Computed values

crystal & symmetry & theory & result \\
\hline
CoSbSe & P213 & r2SCAN+rVV10 & volume 17.9 Å³/atom \\
BSb4Th5 & I4/m & r2SCAN+rVV10 & elongation of the equilibrium shape 1; flatness of the equilibrium shape 1.091; share of the equilibrium shape on its main form of face 52 %; mean surface energy of the equilibrium shape 0.90 J/m²; formation energy of a 5 nm particle -0.623 eV per atom; sphericity of the equilibrium shape 0.83 \\
CdGaAl3Sb4Se & R3m & DD-RSH-CAM with spin-orbit coupling & calculated excess of the least direct gap over the band gap by DD-RSH-CAM 0.01 eV \\
CTaZr & C2/m & r²SCAN & energy of formation -0.66 eV/atom \\